First-principles data

compound, symmetry, case, method, result
beta-Ga2O3, C2/m, "sulfur-beryllium pair (S_O–Be_Ga), charge +1, on the Ga site with 4 O at 1.84 to 1.87 Å and the O site with 3 Ga at 1.84 to 1.94 Å, atom: S with 1 O at 1.71 Å, 1 Be at 2.14 Å and 2 Ga at 2.34 to 2.61 Å, part of the defect", r2SCAN meta-GGA, ground-state Bader charge of S -0.14 e
2H-WS2, P6_3/mmc, "hydrogen-tantalum pair (H_i–Ta_W), 2H phase, at the experimental lattice parameters, q = 0", r2SCAN meta-GGA, "avg. Bader charge (4 S sites, 2.3 Å from defect center) -0.71 e; avg. Bader charge (2 W sites, 2.4 Å from defect center) 1.44 e; S Bader charge averaged over 2 atoms of the type with the lower signed value among 2 types 3.2 Å from the defect center -0.74 e; mean net Bader charge of 2 sulfur atoms located 3.2 Å from the center of the defect (algebraically higher of 2 site types there) -0.65 e; avg. Bader charge (2 W sites, 3.3 Å from defect center) 1.34 e; avg. Bader charge (2 W sites, 4.0 Å from defect center) 1.32 e"